- stibnite Sb2S3 (Pnma), vanadium (V, which isn't a vacancy) on Sb's site, on the 4c site with 5 S neighbours at a mean 2.70 Å: r2SCAN+rVV10 V–S nearest-neighbour bond length for charge +2 2.10 Å, Δr(V) from the lattice site, q = +2 0.72 Å, V–S nearest-neighbour bond length for charge +1 2.12 Å, Δr(V) from the lattice site, q = +1 0.73 Å, V–S nearest-neighbour bond length for charge 0 2.34 Å, Δr(V) from the lattice site, q = 0 0.35 Å
- Hf0.5Zr0.5O2 in the monoclinic P21/c phase, anion-doped with Se on 6.25% of anion sites, fully relaxed, single Hf16Zr16O60Se4 SQS: HSE06 (remark: not checked against measurements) shortest pseudocubic lattice parameter 5.241 Å, pseudocubic lattice parameter b_pc, with a_pc ≤ b_pc ≤ c_pc 5.272 Å, maximum pseudocubic lattice parameter 5.276 Å
- Sn adatom on Cu(110): PBEsol (remark: the same calculation in r2SCAN+rVV10 missed its lab check on metal adatoms) ΔE_ads from the free atom (negative = exothermic) -4.521 eV
- h-boron nitride (P6_3/mmc), H(i)–Si(B), at the measured lattice, charge +1, spin 1/2, about Cs symmetry, nucleus: B with 3 N at 1.44 to 1.45 Å, 3.19 Å from the atom with the most spin, mean of 2 alike: HSE06 (remark: this charge is never the stable one; in a test radical the isotropic part was over 25% off the all-electron value) smallest-magnitude ¹¹B A-tensor principal component 0.16 MHz, intermediate-magnitude principal value of A(¹¹B) -2.39 MHz, boron-11 HFC principal value (largest in magnitude) -3.51 MHz, core-polarization correction to the ¹¹B Fermi-contact hyperfine coupling -0.23 MHz
- amorphous InGaZnO_x (In/Ga/Zn molar ratio 10/1/1), O atom (neighbours Zn at 1.92 Å (which has 4 O), In at 2.05 Å (5 O), In at 2.15 Å (6 O); 3.11 Å from the defect) at an O vacancy holding two H (charge 0; as two H on metals; the missing O was bonded to 2 Ga and 1 Zn; nearest metals Ga at 1.6 Å, Ga at 2.1 Å, Zn at 2.1 Å, Ga at 3.2 Å and In at 3.5 Å): r2SCAN (remark: not checked against measurements; a learned potential made the glass; includes a lasting rearrangement of the glass; with the core hole its sign may differ) O 1s binding energy shift in the initial-state approximation, relative to the O mean in the pristine film -0.34 eV, initial-state O 1s core-level binding energy shift relative to the same atom in the defect-free structure -0.76 eV
- the reaction Ir(CH2CHCHCH2)(Cp)* → Ir(cyclo[CCHCHCHCH])(CH2CHCHCH2)* + H* on Ir(211) precovered with 1.6 (Cp) per nm², 1.82 nm² cell: harmonic transition-state theory on optB88-vdW//rev-vdW-DF2 (remark: the same calculation in rev-vdW-DF2 missed its lab check on clean surfaces' barriers; the barrier may be too high, as the path starts above the reactants' lowest state; may be too fast, as any rise to the separated fragments isn't counted) decadic logarithm of the forward rate coefficient in s⁻¹ at 200 °C 1.8, decadic logarithm of the forward rate coefficient in s⁻¹ at 300 °C 3.6, decadic logarithm of the forward rate coefficient in s⁻¹ at 400 °C 4.8, base-10 logarithm of the reaction probability per incident gas molecule at 300 °C, if not blocked by the layer 0.0
- Ge-substituted BP (F-43m, P-site dopant fraction 3.12%, dopant concentration 1.3×10²¹ cm⁻³), periodic charge-neutral doping, pristine r2SCAN lattice constants, SOC not included: r2SCAN (remark: the same calculation in HSE06 missed its lab check) theoretical ΔE_g on doping (host-like band edges) -0.117 eV
- amorphous Ga-Zn oxide (Ga:Zn = 1:1), O atom (bonded to 1 Ga and 3 Zn; 3.28 Å from the defect) at an O vacancy (charge +2; the missing O was bonded to 1 Ga and 3 Zn; nearest metals Ga at 2.1 Å, Zn at 2.2 Å, Zn at 2.3 Å, Zn at 2.4 Å and Zn at 3.7 Å): HSE06 on r2SCAN geometries (remark: such values missed their lab check; a learned potential made the glass; the sign means little, as η is near 1) ¹⁷O quadrupole coupling constant (C_Q) -1.52 MHz